non-crystalline In–Ga–Zn oxide with [In]:[Ga]:[Zn] = 3:2:1, O atom (bonded to 4 In; 3.25 Å from the defect) at an O vacancy holding one H (charge +1; as H on metal; the missing O was bonded to 2 In, 1 Ga and 1 Zn; nearest metals Ga at 1.9 Å, Zn at 2.5 Å, In at 2.7 Å, In at 3.1 Å and In at 3.6 Å) | r2SCAN (remark: not checked against measurements; a learned potential made the glass; without the cell's charged background, about 0.2 eV higher per unit of positive charge; with the core hole its sign may differ) | ΔEB(O 1s, initial state) with respect to the pristine-film O average: -0.42 eV | O 1s binding energy shift in the initial-state approximation, relative to the same atom without the defect: 0.03 eV
O⁻ formation via the gas-phase ion-pair process HfO + e → O⁻ + Hf⁺ + e | r2SCAN-D4//ωB97X-D3(BJ) (remark: not checked against measurements; includes a large, rough spin-orbit shift; an atom's spin-orbit lowering may be too small) | thermochemical onset at 0 K: 13.29 eV
methylated amorphous SiO2 as a model for SiOCH, with 2.8 Si–CH3 nm⁻² and 1.4 OH nm⁻², reaction [CHO2]* + Ru(EtCp)2 → EtCp* + [CHO2]Ru(EtCp) (Ru(EtCp)2 = bis(ethylcyclopentadienyl)ruthenium) at a full inhibitor layer of HCOOH (bound by HCOOH + OH* → CHO2* + H2O; 1.4 per nm²), 1.45 nm² cell | HSE06-D3(BJ)//r2SCAN+rVV10 (remark: not checked against measurements; one patch of a glass that a learned potential made; the slab may have a lower form) | reaction energy from the separated reactants to the adsorbed products: 1.87 eV | energy of the separated products relative to the separated reactants: 2.67 eV
Mo((CH3)3CN)2(CH3NCH2)(N(CH3)2) adsorbed on Mo(110) | optB88-vdW//rev-vdW-DF2 (remark: the same calculation in rev-vdW-DF2 missed its lab check) | formation energy (reference phases: Mo(s), CH4(g), NH3(g), H2(g)): 5.25 eV
OH-terminated amorphous Al2O3 (7.2 OH nm⁻²), surface Al atom (bonded to 5 O; 1.9 Å below the adsorbate-free surface's top heavy atom) beside intact adsorbed CF2, coverage 0.90 per nm² | HSE06 ΔSCF on r2SCAN+rVV10 geometries (remark: its lab check passed, but had no case like this; one small patch, and a learned potential made the glass; the surface is metastable, as it has a lower form; at best metastable, as a reacted form is lower; a bond of the surface opens) | EB(Al 2p3/2) − EB(substrate Al 2p3/2): 0.51 eV
amorphous In2O3, O atom (bonded to 3 In; 2.73 Å from the defect) at an O vacancy holding two H (charge +2; as one H on metal and a hydroxyl; the missing O was bonded to 4 In; nearest metals In at 1.9 Å, In at 2.2 Å, In at 2.3 Å, In at 2.5 Å and In at 3.7 Å) | r2SCAN (remark: such values missed their lab check; a learned potential made the glass) | oxygen-17 quadrupolar coupling C_Q: 4.43 MHz | quadrupole asymmetry parameter η: 0.24
hexagonal lanthanum(III) oxide, H(i)–H(i) complex, charge +2, at a 4-fold site of O, C1 but nearly Cs symmetry, atom: one of the defect's two H, with 1 O and 3 La as neighbours | r2SCAN | H···A distance (A = nearest acceptor faced by O–H, here O): 1.68 angstrom | O···O distance to the nearest acceptor that the O–H bond points toward: 2.66 angstrom | O-H···O angle to the nearest acceptor that the O-H bond points toward: 178 °
the gas-phase dissociative electron attachment e⁻ + LaH(OMe)2 → La(OMe)2 + H⁻ | PBE0-D3(BJ)//ωB97X-D3(BJ) (remark: not checked against measurements) | thermochemical onset at 0 K: 2.06 eV
cation-codoped polar orthorhombic HfO2 containing Al (6.25% of cation sites) and Nb (6.25% of cation sites), stress-free, one quasi-random Hf28Al2Nb2O64 cell | HSE06 (remark: not checked against measurements) | a lattice parameter: 5.258 angstrom | unit-cell dimension along the b axis: 4.992 angstrom | unit-cell parameter c: 5.038 angstrom
gas-phase dissociative ionization e⁻ + Si(OMe)3(OiPr) → Si(OMe)2(OiPr) + OCH3⁺ (rearranged) + 2 e⁻ | PBE0-D3(BJ)//ωB97X-D3(BJ) (remark: not checked against measurements) | thermochemical onset at 0 K: 12.39 eV
La-doped wurtzite Al0.67Sc0.33N with La on 8.33% of cation sites, (0001) film at +1% biaxial strain, one quasi-random Al28Sc16La4N48 cell | LDA (remark: not checked against measurements) | a lattice parameter: 3.341 angstrom | unit-cell parameter c: 4.958 angstrom
amorphous InGaZnO4 (cooled at 3 K/ps), In atom (bonded to 6 O; 2.78 Å from the defect) at interstitial H (charge +1; as a hydroxyl; nearest metals Zn at 2.3 Å, Ga at 2.4 Å, In at 2.5 Å, In at 2.8 Å and Zn at 3.0 Å) | LAK on r2SCAN geometries (remark: such values missed their lab check, which had only other elements; a learned potential made the glass; includes a lasting rearrangement of the glass) | ¹¹⁵In quadrupole coupling C_Q (eQV_zz/h): 162 MHz
an isolated pair of neutral Ga and Se atoms, lowest electronic state found, classical scattering by the repulsive part of the potential, by centre-of-mass energy | scalar-relativistic LDA (remark: not checked against measurements) | momentum transfer cross-section σmt at a collision energy of 100 eV: 3.74 Å² | momentum transfer cross-section σmt at a collision energy of 300 eV: 2.37 Å² | momentum transfer cross-section σmt at a collision energy of 1000 eV: 1.34 Å² | momentum transfer cross-section σmt at a collision energy of 3000 eV: 0.692 Å²
anatase-type TiO2 containing 1 oxygen vacancy and 1 Ti-site Ba for every 8 formula units, lowest arrangement found, stress-free, space group P1, the ideal anatase cell's axes a ≤ b | PBEsol (remark: not checked against measurements; the anatase cell is probably only metastable; the anatase cell is partly reconstructed; an anion lies between two sites, so this means little; functionals give different space groups; includes local shifts around the defects) | average polar displacement of Ti along a: 0.003 angstrom | site-averaged Ti polar displacement δb: 0.159 angstrom | average c-axis polar displacement of titanium atoms: 0.164 angstrom
NH2/H-terminated AlN(10-10) (one NH2 per surface Al, one H per surface N), reaction N-AlMe(OiPr)* + NH2 → N-Al(OiPr)(CH2)* + NH3 (hydrogen abstraction by a radical; following N-H* + AlMe2(OiPr) → N-AlMe(OiPr)* + CH4; the grafted Al is bonded to one N and one NH2 of the surface), 0.93 nm² cell | transition-state theory on HSE06-D3(BJ)//r2SCAN+rVV10 (remark: not checked against measurements) | log_10 r for barrier crossing from the gas phase (r in s⁻¹ per unoccupied site, p = 1 Torr, T = 100 °C): 3.1 | log_10 r for barrier crossing from the gas phase (r in s⁻¹ per unoccupied site, p = 1 Torr, T = 200 °C): 3.2 | log_10 r for barrier crossing from the gas phase (r in s⁻¹ per unoccupied site, p = 1 Torr, T = 300 °C): 3.2 | log_10 r for barrier crossing from the gas phase (r in s⁻¹ per unoccupied site, p = 1 Torr, T = 400 °C): 3.3 | base-10 logarithm of the forward reaction rate constant (s⁻¹) from the adsorbed complex at 100 °C: 9.9 | base-10 logarithm of the forward reaction rate constant (s⁻¹) from the adsorbed complex at 200 °C: 10.2
oxygen vacancy (V_O) in amorphous indium gallium zinc oxide with In:Ga:Zn = 1:4:1, mean over sites | DD-PBE0 + transition-state theory with r2SCAN prefactors (remark: a learned potential made the glass; not checked against measurements; in r2SCAN it would probably ionise first at most sites; a larger cell would probably lower r2SCAN's barrier at most sites) | log10(rate/s⁻¹) at T = 100 °C, vacancy migration by the lowest-barrier single hop, charge 0: -14.2 | log10(rate/s⁻¹) at T = 250 °C, vacancy migration by the lowest-barrier single hop, charge 0: -6.1 | log10(rate/s⁻¹) at T = 400 °C, vacancy migration by the lowest-barrier single hop, charge 0: -1.6